Computed values

PBEsol predicts that the (110) surface of PtNiGeSi (space group P4mm) (4.7 Å film) has a density of states within about 0.2 eV of the Fermi level of 0.311 states/eV per atom.